First-principles data

r2SCAN+rVV10//rev-vdW-DF2 predicts that the reaction Si(CH3)3(N(C(CH3)(NCH3))(CH3))* → Me-amd* + Si(CH3)3* on Cu(111) (Me-amd: N,N'-dimethylacetamidinate) (remark: not checked against measurements) has a ΔE_r (each adsorbed species calculated separately) of -0.22 eV. r2SCAN+rVV10 gives polar Pca2₁ ZrO2 containing Nd on 12.5% of cation sites together with compensating O-site vacancies on 3.12% of O sites (cell and ions relaxed to zero stress, single Zr28Nd4O62 SQS cell) (remark: the polar phase is strongly distorted) a volume/cation of 34.91 Å^3 and an average anion off-centering along the polar direction, relative to the fluorite sites of 0.173 Å. a mean-field microkinetic model on RPBE//rev-vdW-DF2 (worse than guessing on published processes) predicts that thermal ALD of Mo3Si on Si-terminated Mo3Si(110) from Mo(PF3)6, then SiH4 (doses: 10 Pa for 2 s then 100 Pa for 10 s, with 5 s purges) (remark: this model missed its lab check; no growth of Mo3Si; that may be false, as this functional puts deposition too far uphill) has a net growth per cycle of molybdenum at a deposition temperature of 400 °C of 0.00 atoms/nm² and a net growth per cycle of silicon at a deposition temperature of 400 °C of 0.00 atoms/nm². PBEsol + defect scattering theory predicts that a substitutional tungsten impurity at the niobium site in niobium disilicide (NbSi2) (space group P6_222, #180) (remark: not checked against measurements) has a Tr(Δρ_0)/(3c) (c → 0) of 9.61 μΩ cm per at.%. GGA-PBEsol predicts that the Σ19 [1-10](331) symmetric tilt boundary in face-centred cubic Ir (remark: not checked against measurements) has a W_sep (work of separation) of 4.79 J m⁻². rev-vdW-DF2//r2SCAN+rVV10 predicts that the removal of one surface atom as Ru(g) on ruthenium (0001) surface, bare before adsorption, with 15.9 × 10¹⁴ O atoms/cm² adsorbed (A = 0.76 nm² per surface cell) (remark: not checked against measurements; an upper bound) has a ΔE_removal at the most favorable site found, with any ligands drawn from the surface of 8.79 eV. scalar-relativistic LDA predicts that an isolated neutral Ar–W atom pair (lowest-energy spin-unrestricted solution found) (remark: unlike r2SCAN's) has a net number of unpaired electrons at 1.2 Å of 0.00 and a net number of unpaired electrons at 2.2 Å of 4. r²SCAN gives oxygen vacancy with 2 incorporated hydrogen atoms near the interface of amorphous Al2O3 on amorphous InGa3Zn2O8 (distance from interface 2 into the amorphous Al2O3: 0.4 Å) (remark: one site in one model; shallow levels aren't counted; the passivant doesn't stay bonded at the defect; includes a wider rearrangement of the stack) a charge state stable throughout the band gap of amorphous InGa3Zn2O8 of 4 e. CCSD(T)//ωB97X-D3(BJ) gives O⁺ fragment ion production via e⁻ + SnOBr2 → SnBr2 + O⁺ + 2e⁻ in the gas phase (remark: not checked against measurements) a thermodynamic threshold energy at 0 K of 16.00 eV. transition-state theory on HSE06-D3(BJ)//r2SCAN+rVV10 predicts that the reaction N-H* + N-HfCl3* → (N)2HfCl2* + HCl (later ligand exchange; following N-H* + HfCl4 → N-HfCl3* + HCl; the grafted Hf is bonded to one N and three NH2 of the surface) on β-Si3N4(0001) with 6.0 surface NH2 and 6.0 surface NH species per square nanometre (lateral cell area of 1.50 nm²) (remark: r2SCAN+rVV10 missed its lab check on barriers; the products lie above the transition state) has a decadic logarithm of the kinetic constant for passing over the barrier, k in s⁻¹, at 100 °C of -1.1, a decadic logarithm of the kinetic constant for passing over the barrier, k in s⁻¹, at 200 °C of 2.1, a decadic logarithm of the kinetic constant for passing over the barrier, k in s⁻¹, at 300 °C of 4.2 and a decadic logarithm of the kinetic constant for passing over the barrier, k in s⁻¹, at 400 °C of 5.7. ωB97M(2) with measured sublimation enthalpies and rev-vdW-DF2's formation energy of the solid predicts that the reaction TiCl4(g) + 5/2 SiH4(g) → TiSi2(s) + 1/2 SiCl2(g) + 7/2 H2(g) + 3 HCl(g) (remark: the same calculation in ωB97M-V missed its lab check) has a reaction enthalpy at 298 K of 2.03 eV. r2SCAN + Boltzmann transport with a constant relaxation time predicts that LaRh3 (space group R-3m) (r2SCAN structure) (remark: this method missed its lab check on Hall coefficients for a constant mean free path) has an ordinary R_H at 295 K (H ∥ a, low-field limit, negative if electron-like) of 1.11 ×10⁻¹⁰ m³/C, an ordinary Hall resistivity per unit field ρ_H/B at 295 K for weak B along c (negative for electron-like conduction) of 1.64 ×10⁻¹⁰ m³/C and an ordinary Hall effect (OHE) coefficient averaged over orientations at 295 K (weak field, negative for electrons) of 1.29 ×10⁻¹⁰ m³/C. rev-vdW-DF2 predicts that the carbon atom adsorbed on the Si termination of TaSi2(10-12) (C coverage 1.0 atoms/nm², lowest-energy site) has a lowest of the three vibrational frequencies of C (host atoms fixed) of 457 1/cm, a middle of the three vibrational frequencies of C (host atoms fixed) of 586 1/cm and a wavenumber ν̃ of the highest of three localised carbon vibrations in a static lattice of 607 1/cm. ωB97M-V/SMD//B3LYP-D4 gives the aqueous-phase silicon–carbon bond oxidation of SiF3-CH3 (a model cluster for a low-dielectric-constant organosilicate) with H2SO5 as the oxidant (3 further explicit waters, etchant at 1 mol/L, its parts already together, an alternative to the lowest path found, one-step oxidation) (remark: this method missed its lab check; probably too high, as this functional overestimates saddles with a long O-O bond) an overall free-energy barrier ΔG‡ (25 °C, largest climb from the reactants or any earlier minimum) of 170.3 kJ/mol. B2GP-PLYP-D3(BJ)//ωB97X-D3(BJ) predicts that e + IrFCl2 → F + IrCl2+ + 2e (dissociative ionization, gas phase) (remark: not checked against measurements) has a thermodynamic threshold energy at 0 K of 13.07 eV. HSE predicts that the silicon-hydrogen pair (Si_Al–H_i) in alpha-aluminum(III) oxide (space group R-3c, #167) (charge +1, spin 1/2, about C1 symmetry, nucleus: Al with 6 O at 1.87 to 2.00 Å and 1 H at 1.91 Å, 1.91 Å from the atom with the most spin) (remark: this charge is never the stable one) has an aluminum-27 nuclear quadrupole coupling eQV_zz/h of -1.29 MHz, a η_Q of 0.60, a net unpaired spin inside the atomic Voronoi polyhedron of 0.005 electrons, a s-orbital spin population in the atom's PAW sphere of -0.003 electrons, a p-orbital spin population in the atom's PAW sphere of 0.001 electrons and a d contribution to the site's PAW-sphere spin magnetisation of 0.007 electrons.